Simulation summary

Crystal; Space group; System; Theory; Remark; Result
HZO; Pc; C(O)–Ta(Hf) center, polar orthorhombic phase, Hf and Zr in alternate (001) planes, charge -1, on the O site with 2 Hf at 2.12 to 2.24 Å and 2 Zr at 2.15 to 2.26 Å, atom: Hf with 6 O at 2.12 to 2.27 Å and 1 C at 2.22 Å, 2.2 Å from the defect; HSE06 ΔSCF on r²SCAN geometries; "such values missed their lab check, which had only other elements; the frozen core may make Hf's shifts 10 to 20% too large"; ΔBE(Hf 4f) vs. defect-free bulk -0.71 eV
amorphous HfO2 on monolayer WSe2; -; "Hf atom (bonded to 6 O at 1.97 to 2.29 Å; 3.3 Å from the defect's centre; 3.2 Å into the amorphous HfO2 from the interface) at an O vacancy with added F (charge +1; 0.5 Å into the amorphous HfO2 from the interface) in a stack"; HSE06 ΔSCF on HSE06+D3(BJ) geometries; "atoms' shifts narrowly missed their lab check; one small model of the interface; includes a wider rearrangement of the stack; atoms move off their sites; the frozen core made Hf's shifts 21% too large in test molecules"; Hf 4f BE shift vs. the same atom without the defect 0.05 eV
hafnium orthosilicate; I41/amd; point defect Sc(Hf), charge -1, atom: Hf with 8 O at 2.07 to 2.29 Å, 3.6 Å from the defect; PBEsol ΔSCF on r²SCAN geometries; "such values missed their lab check, which had only other elements; the frozen core may make Hf's shifts 10 to 20% too large"; ΔBE(Hf 4f) vs. defect-free bulk -0.36 eV
monolayer MoS2 capped with amorphous HfO2; -; "Hf atom (bonded to 7 O at 2.06 to 2.27 Å; 3.0 Å from the defect's centre; 2.9 Å into the amorphous HfO2 from the interface) at interstitial H (charge +1; 5.4 Å into the amorphous HfO2 from the interface) in a stack"; HSE06 ΔSCF on HSE06+D3(BJ) geometries; "atoms' shifts narrowly missed their lab check; one small model of the interface; the frozen core made Hf's shifts 21% too large in test molecules"; Hf 4f CLS vs. mean BE inside defect-free a-HfO2 0.13 eV
monolayer WS2 capped with amorphous HfO2; -; "Hf atom (bonded to 5 O at 1.92 to 2.19 Å; 2.5 Å from the defect's centre; 6.7 Å into the amorphous HfO2 from the interface) at an O vacancy (charge +2; 5.2 Å into the amorphous HfO2 from the interface) in a stack"; r²SCAN ΔSCF on HSE06+D3(BJ) geometries; "atoms' shifts narrowly missed their lab check; one small model of the interface; includes a wider rearrangement of the stack; the frozen core made Hf's shifts 21% too large in test molecules"; Hf 4f BE shift vs. the same atom without the defect 0.66 eV
orthorhombic Hf0.5Zr0.5O2(100) slab supported on non-crystalline SiO2; -; "Hf atom (bonded to 5 O at 1.99 to 2.46 Å and 2 F at 2.16 to 2.26 Å; bonded to the added F; 0.7 Å into the orthorhombic Hf0.5Zr0.5O2 from the interface) at an O vacancy with added 2 F (charge 0; 0.7 Å into the orthorhombic Hf0.5Zr0.5O2 from the interface) in a stack"; PBEsol ΔSCF on HSE06 geometries; "atoms' shifts narrowly missed their lab check; one small model of the interface; the alloy is an ordered stand-in; the frozen core made Hf's shifts 21% too large in test molecules"; "ΔBE Hf 4f vs. the mean reference line in pristine orthorhombic Hf0.5Zr0.5O2 0.90 eV; Hf 4f initial-state shift relative to the mean line in orthorhombic-phase Hf0.5Zr0.5O2 without the defect 0.69 eV; final-state relaxation contribution to the Hf 4f binding energy shift relative to the average for atoms inside pristine orthorhombic Hf0.5Zr0.5O2 0.21 eV"
all-amorphous HfO2-on-Al2O3 stack; -; "Hf atom (bonded to 6 O at 1.99 to 2.23 Å; 4.7 Å from the defect's centre; 1.6 Å into the amorphous HfO2 from the interface) at an O vacancy with added H (charge +3; 1.2 Å into the amorphous HfO2 from the interface) in a stack"; HSE06 ΔSCF; "atoms' shifts narrowly missed their lab check; one small model of the interface; includes a wider rearrangement of the stack; atoms move off their sites; the passivant doesn't stay bonded at the defect; the frozen core made Hf's shifts 21% too large in test molecules"; Hf 4f CLS vs. mean BE inside defect-free a-HfO2 0.36 eV
HfO2/SiO2 bilayer on (110) silicon; -; "Hf atom (bonded to 6 O at 1.98 to 2.28 Å; 3.4 Å from the defect's centre; 3.6 Å into the amorphous HfO2 from the SiO2/HfO2 interface nearest the channel's lower face) at an O vacancy (charge +2; 4.8 Å into the amorphous HfO2 from the SiO2/HfO2 interface nearest the channel's upper face) in a stack"; PBEsol ΔSCF on HSE06 geometries; "atoms' shifts narrowly missed their lab check; one small model of the interface; includes a wider rearrangement of the stack; without the defect, a final state kept from drawing electrons into an empty level; a final state kept from drawing electrons into an empty level; the frozen core made Hf's shifts 21% too large in test molecules"; "Hf 4f BE shift vs. the same atom without the defect 0.63 eV; Hf 4f initial-state shift referenced to the same atom without the defect 0.71 eV; Hf 4f chemical shift due to final-state effects, relative to the same atom in the defect-free system -0.08 eV"
all-amorphous HfO2-on-In2O3 stack; -; "Hf atom (bonded to 6 O at 2.02 to 2.26 Å; 3.1 Å from the defect's centre; 3.6 Å into the amorphous HfO2 from the interface) at an O vacancy with added S (charge +6; 2.2 Å into the amorphous HfO2 from the interface) in a stack"; PBEsol ΔSCF on HSE06 geometries; "atoms' shifts narrowly missed their lab check; one small model of the interface; includes a wider rearrangement of the stack; the frozen core made Hf's shifts 21% too large in test molecules"; "Hf 4f CLS vs. mean BE inside defect-free a-HfO2 0.67 eV; initial-state part of ΔEB(Hf 4f) w.r.t. the mean EB of interior sites in amorphous HfO2 with the defect absent 0.74 eV; screening contribution to the Hf 4f binding-energy shift with respect to the average inside the a-HfO2 without the defect -0.07 eV"
all-amorphous HfO2-on-InGaZnO4 stack; -; "Hf atom (bonded to 5 O at 1.98 to 2.17 Å and 1 F at 2.72 Å; bonded to the added F; 0.9 Å into the amorphous HfO2 from the interface) at an O vacancy with added F (charge +1; 0.9 Å into the amorphous InGaZnO4 from the interface) in a stack"; PBEsol ΔSCF on HSE06 geometries; "atoms' shifts narrowly missed their lab check; one small model of the interface; includes a wider rearrangement of the stack; the frozen core made Hf's shifts 21% too large in test molecules"; "Hf 4f CLS vs. mean BE inside defect-free a-HfO2 0.18 eV; initial-state part of ΔEB(Hf 4f) w.r.t. the mean EB of interior sites in amorphous HfO2 with the defect absent 0.08 eV; screening contribution to the Hf 4f binding-energy shift with respect to the average inside the a-HfO2 without the defect 0.10 eV"